Simulation summary

* CH3CH(CH3)C(CH3)CH3/Ru(0001) adsorption system: RPBE//rev-vdW-DF2 (remark: the same calculation in rev-vdW-DF2 missed its lab check; some starts fell apart, so it may be short-lived) energy of formation from CH4(g) and H2(g) 5.74 eV